Computed values

Within PBE, YAl7N8 [Cmmm] is found to have a hole effective mass (harmonic mean over directions) of 0.578 m₀.

A sheet of cadmium(II) chloride (ε_yy = +3%, other strain components zero, y in-plane and ⊥ shortest lattice vector) was studied in PBE, where its strain energy E_s equals 2.842 meV atom⁻¹ and its uniaxial stress as force per unit width (positive for tension) equals 0.764 N/m.

FeAu2F8 [P21/c] was studied in r2SCAN, where its largest atomic spin magnetic moment equals 3.930 μB.

Within TPSS, ZrHf2TiS8 [C222] (remark: doubtful: the gap is so narrow that the bands may be inverted) is found to have a hole effective mass (harmonic mean over directions) of 1.097 m₀.